DFT results

crystal  symmetry  functional  mean nearest-neighbour distance of In [Å]
In2GaBNP3  P1  DFT (r2SCAN)  2.263
In3Ga5NAs7  P1  DFT (r2SCAN)  2.471
In3GaAl2N3AsP2  P1  DFT (r2SCAN)  2.268